Q: What does optB88-vdW//rev-vdW-DF2 give for the splitting of molecularly adsorbed H2 into 2 H adatoms on the Si-terminated (112) facet of tetragonal-phase WSi2 (remark: not checked against measurements)?
A: The energy change of the surface reaction, each species adsorbed on its own is -1.08 eV.

Q: What does PBEsol on r²SCAN+rVV10 geometries give for a wurtzite-phase Al0.67Sc0.33N(0001) layer between two aluminum (111) contacts held at the same potential (8 cation planes thick, ordered alloy with zigzag chains of the rarer cation, fcc Al strained to fit the film, abrupt single-domain model, with 1 N removed and 1 O added for each outermost cation at its top interface) (remark: not checked against measurements; an electrode reconstructed)?
A: The energy of the up-polarized state relative to the down-polarized state is 0.24 J/m^2.

Task: estimate the RPBE ΔSCF on r²SCAN+rVV10 geometries result for a surface Ru atom (bonded to H and 9 Ru, and to Si of the adsorbate; 0.1 Å above the adsorbate-free surface's top heavy atom; one of 2 alike) beside reacted SiH2(NEt2)2 (split into C8H20N2Si (on Ru) and 2 × H (on Ru)) on Ru(0001) (clean surface) (areal coverage of 0.63 per square nanometer) (remark: its lab check passed, but had no case like this; other products may be lower).
Answer: binding energy Eb of the ruthenium 3d5/2 level with respect to the Fermi energy after calibration to one experimental line 279.62 eV and EB(Ru 3d5/2) − EB(substrate Ru 3d5/2) -0.37 eV

Task: estimate the r²SCAN-D4//ωB97X-D3(BJ) result for gaseous AlMeI (name: iodo(methyl)aluminium) (remark: not checked against measurements).
Answer: first vertical ionization energy 7.61 eV, vertical electron affinity EA_v 1.06 eV, EA_ad 1.57 eV and anion vertical electron detachment energy (VEDE) 1.92 eV

Q: What does PBEsol ΔSCF on r²SCAN+rVV10 geometries give for a C atom (bonded to O and Cr; one of 5 alike) of intact adsorbed Cr(CO)6 on bare Si(100), with buckled dimers (p(2×2)) (coverage 0.85 per nm²) (remark: not checked against measurements; less sure, as electrons probably drifted into a level that the hole pulls down)?
A: The C 1s core-level shift (CLS) from the C with O and Cr as bonded neighbors in an isolated Cr(CO)6 molecule is -1.66 eV.

Q: What does r²SCAN+rVV10//rev-vdW-DF2 give for the reaction CH3CH2CH2C* → CH3CH2CHC* + H* on Pt(111) (remark: not checked against measurements)?
A: The energy change of the surface reaction, each species adsorbed on its own is -0.03 eV.

Task: estimate the harmonic transition-state theory on rev-vdW-DF2 result for SiF4* dissociation to SiF3* + F* on Si/Ir(211) with 16.4 Si atoms/nm² (periodic surface cell of 1.09 square nanometres) (remark: this method missed its lab check on clean surfaces' barriers; the layer is metastable).
Answer: log₁₀ of the surface reaction probability per collision from the gas phase at 300 °C -7.7

Q: What does scalar-relativistic r²SCAN give for a single gas-phase pair of neutral V and Kr atoms (lowest-energy electronic solution found)?
A: The E_HOMO at R = 2 Å is -2.57 eV, the E_HOMO at R = 2.2 Å is -2.55 eV, the E_HOMO at R = 2.4 Å is -2.58 eV, the E_HOMO at R = 2.6 Å is -2.63 eV, the E_HOMO at R = 2.8 Å is -2.67 eV and the E_HOMO at R = 3 Å is -2.70 eV.